compound, space group, method, computed E_gap [eV]
PbSb2Te4, R-3m, rev-vdW-DF2, 0.12
Ba2AgBiTi4O12, Amm2, DFT-r2SCAN, 2.55
CaBiO3, R3, DFT-HSE06, 1.75
NaTaW2Si6N12, P-62m, DFT-HSE06, 2.20
CSe2, I-42d, DFT-HSE06, 1.44
BaBi2O, P-3m1, DFT-r2SCAN, 0.00
Cu4Si5S8, I-4, DFT-HSE06, 2.82
vanadium disulfide, P63/mmc, HSE06+D3, 0.59